First-principles data

| Formula | Space group | System | Functional | Result |
|---|---|---|---|---|
| ordered BaFeRhAs₁.₅P₀.₅ | C2 | pressure: 4.5 GPa | PBEsol+DMFT | largest paramagnetic-state d-shell local moment at long times 0.322 Bohr magnetons; maximum short-time (τ = 0) d-shell moment 1.808 Bohr magnetons; quasiparticle mass enhancement 1.278 |
| Ni₃Cu₂Co₂ intermetallic | C2/m | - | PBEsol | enthalpy of formation 0.1 eV per atom |